When the reaction O-H* + HfCpCl3 → O-Hf(C5H5)Cl2* + HCl (HfCpCl3 = trichloro(cyclopentadienyl)hafnium) at a full inhibitor layer of bis(dimethylamino)dimethylsilane (bound by SiMe2(NMe2)2 + H* → SiC4H12N* + C2H7N; 2.1 per nm²) on amorphous SiO2 film surface with an areal OH density of 4.1/nm² (1.45 nm² cell, gas at 10 Pa) is calculated with transition-state theory on HSE06-D3(BJ)//r2SCAN+rVV10 (remark: not checked against measurements; one patch of a glass that a learned potential made; the slab has a lower form; with estimated vibrations), the log10 of the net rate per site in s⁻¹ at 150 °C, for this reaction in the absence of competing ones is -6.4, the log10 of the net rate per site in s⁻¹ at 250 °C, for this reaction in the absence of competing ones is -5.7 and the log10 of the net rate per site in s⁻¹ at 350 °C, for this reaction in the absence of competing ones is -5.2. We ran transition-state theory on ωB97M-V//r2SCAN+rVV10 on the reaction Ru(chd)(CO)3 → Ru(chd)(CO)2* + CO (Ru(chd)(CO)3 = tricarbonyl(1,3-cyclohexadiene)ruthenium) on beta-Si3N4 (0001) with 6.0 OH and 6.0 NH groups per nm² (1.50 nm² cell, gas at 10 Pa) (remark: r2SCAN+rVV10 missed its lab check on sticking probabilities; the slab has a lower form) and found that its log10 of the net rate per site in s⁻¹ at 150 °C, for this reaction in the absence of competing ones is -10.4, its log10 of the net rate per site in s⁻¹ at 250 °C, for this reaction in the absence of competing ones is -8.6, its log10 of the net rate per site in s⁻¹ at 350 °C, for this reaction in the absence of competing ones is -7.3 and its log10 of the net rate per site in s⁻¹ at 450 °C, for this reaction in the absence of competing ones is -6.4.